Within r²SCAN+U, SrV2Cl6 [P-31m] is found to have a maximum atomic magnetic moment μ_max of 2.50 μB, a μ0M of 0.00 T and an E(lowest non-FM order) − E(FM) of -3 meV per magnetic atom.